Compound; Space group; Theory; Remark; Result
Mg2Cd2SeTe3; Fmm2; DFT (PBEsol); -; static dielectric constant 9.5
Mn3RuSn8; P422; MS2; doubtful: it includes the strain energy of another functional's geometry; mixing enthalpy with respect to I4/mcm MnSn2 and I4/mcm RuSn2 -34.43 meV/atom
Mo2IrAl9; P312; r2SCAN+SOC; -; formation energy per atom -0.32 eV atom⁻¹
Zr2Co; I4/mmm; WC; -; "D(E) averaged from about 0.2 eV below to about 0.2 eV above EF 1.166 states/eV per atom; average Fermi velocity 2.736 10⁵ m/s; spin polarisation near the Fermi level -15.29 %; largest single-site spin moment (m_max) 0.843 Bohr magnetons"